Calculated properties

According to r2SCAN, Cu₅Pt₃Ni₆ intermetallic (Cm, no. 8) (remark: doubtful) has a volume of 12.0 Å³ per atom.
According to HSE12s, Y3NiTe (P21/m) has a volume of 26.2 Å³ per atom.
At the PBEsol level, VMoAs4 (Cm) shows a volume of 16.1 Å³ per atom.
At the r2SCAN level, Zn₆Te₅Se (I222, no. 23) shows a volume of 25.0 Å³ per atom.
At the HSEsol level, Hf₅Nb₃In₄ intermetallic (Cm, no. 8) shows a volume of 20.1 Å³ per atom.
According to PET-OMat-S (machine-learned potential), Ir₅Co intermetallic (Pm, no. 6) has a volume of 14.1 Å³ per atom.
At the r2SCAN level, K2Mg2Si2O7 (P-31m) shows a volume of 11.3 Å³ per atom.
According to r2SCAN, vanadium(III) sulfide (R-3c, no. 167) has a volume of 15.6 Å³ per atom.
At the HSE12s level, Zr2C (P-3m1) shows a volume of 17.3 Å³ per atom.
At the PET-OMat-S (machine-learned potential) level, BaY₂Ag₃ intermetallic (P4/mmm, no. 123) shows a volume of 27.2 Å³ per atom.
According to PET-OMAD-S (machine-learned potential), Ge₆SiC (R3m, no. 160) has a volume of 19.5 Å³ per atom.
According to r2SCAN, tantalum molybdenum nitride (Ta₂MoN₃) (P-62m, no. 189) has a volume of 11.2 Å³ per atom.